Within transition-state theory on r²SCAN+rVV10, a single Sn adatom on monolayer 1T-PtS2 (remark: this method missed its lab check on barriers; may depend on the cell and k-mesh; only a scale, as the barrier is under 3 kT) is found to have a rate per path of hopping in the easiest direction (250 °C) of 2.8e+11 s⁻¹ and a rate per path of hopping in the easiest direction (400 °C) of 4.8e+11 s⁻¹.
A Ga atom (bonded to 5 O; 3.65 Å from the defect) at an O vacancy (charge 0; the missing O was bonded to 1 In and 2 Ga; nearest metals In at 1.4 Å, Ga at 1.5 Å, Ga at 2.5 Å, In at 3.4 Å and Ga at 3.6 Å) in amorphous In-Ga oxide (In:Ga = 1:5) was studied in r²SCAN (remark: such values missed their lab check; a learned potential made the glass; the sign means little, as η is near 1), where its quadrupole coupling C_Q of ⁷¹Ga equals -21.1 MHz and its field-gradient asymmetry η equals 0.91.
niobium diffusion along the (11-21)[1-100] symmetric tilt grain boundary in hexagonal close-packed ruthenium was studied in PBEsol (remark: the same calculation in r2SCAN missed its lab check), where its segregation energy from its most stable site in bulk Ru (negative if bound) equals -0.36 eV.
Within DD-PBE0 on HSE06 geometries, Al-site Ge complexed with N-site S in wurtzite aluminum nitride (charge +1, spin 1/2, about Cs symmetry, nucleus: Al with 4 N at 1.89 to 1.90 Å, 3.33 Å from the atom with the most spin) (remark: this charge is never the stable one; the isotropic part lacks core polarization) is found to have an isotropic ²⁷Al hyperfine coupling a of 33.6 MHz and an axial ²⁷Al hyperfine coupling b (A∥ = a + 2b) of 2.49 MHz.
Mo(CH2CHCH2)Cp(CO)2 adsorbed on Mo(321) precovered with 6.6 CO per nm² (surface cell area 1.67 nm²) was studied in r²SCAN+rVV10//rev-vdW-DF2 (remark: the same calculation in rev-vdW-DF2 missed its lab check on clean surfaces; an adsorbate's ring lies on the surface, and has nearly left its metal), where its adsorption energy (negative if bound) equals -3.79 eV.
Within PBE0-D3(BJ)//ωB97X-D3(BJ), the gas-phase dissociation Y(OH)(OiPr)2 → Y(OiPr)2 + OH (remark: not checked against measurements) is found to have a bond dissociation energy at 0 K of 5.04 eV.
Within HSE06 ΔSCF on r²SCAN+rVV10 geometries, a C atom (bonded to 3 H and Al; one of 3 alike) of intact adsorbed AlMe3 on β-Si<sub>3</sub>N<sub>4</sub>(0001) surface with 6.0 F and 6.0 NH per nm² (surface coverage 0.67 nm⁻²) (remark: its lab check passed, but had no case like this; at best metastable, as a reacted form is lower) is found to have a core-level C 1s binding energy (from the vacuum level of the adsorbate-free surface, calibrated to one measured line) of 288.17 eV.
Within RPBE+D4, hydrogen diffusing through bulk iridium (remark: the same calculation in r2SCAN missed its lab check) is found to have a migration barrier of the interstitial H of 0.45 eV.